subsurface Cl interstitial in N-terminated ε-TaN(10$\bar{1}$1), most stable subsurface site at depths of 2.15 to 4.3 Å, 1.2 Cl per nm² by rev-vdW-DF2 (remark: metastable, as a structure with a displaced host atom lies lower) → z(Cl) − z(top atoms of clean surface) -4.45 angstrom, nearest Cl–Ta separation 2.21 angstrom, nearest Cl–N separation 2.41 angstrom, Bader effective charge of Cl -0.61 e